formula & symmetry & case & observed & method & result \\
\hline
Ga$_{3}$In$_{2}$P$_{5}$ & Cm, monoclinic & +2.4% [010] uniaxial strain, lateral dimensions fixed & Ga0.6In0.4P (alloy, F-43m): band gap = 1.85 eV (approximate; 30-35 nm film made by In ion implantation of GaP(111) and annealing) & mTASK & computed smallest direct gap 2.280 eV \\
NbPd$_{4}$Ta & Cmmm, orthorhombic & - & - & DFT-r2SCAN & volume 15.8 Å³ per atom \\